First-principles data

* AlN, B_Al-Li_Al pair, charge state -1, C1 symmetry: PBEsol at r²SCAN's lattice (remark: further local modes may be missing) average distance between the defect B atom and 2 neighboring N atoms 1.613 Å, average distance between the defect Li atom and 3 neighboring N atoms 1.962 Å